DFT results

## ordered AlP₀.₅As₀.₅ (112̄0) (space group R3m), 7.9 Å film
PBEsol results
ionization potential: 5.57 eV

## PtPdNi2Si2 (space group P3m1)
LDA results
E_f: -0.54 eV/atom